Computed values

## Li-Ag-Bi compound Li$_{2}$AgBi (F-43m, no. 216)
r2SCAN results
reflectivity at 450 nm: 41 %
reflectivity at 550 nm: 38 %
reflectivity at 633 nm: 40 %
reflectivity at 650 nm: 41 %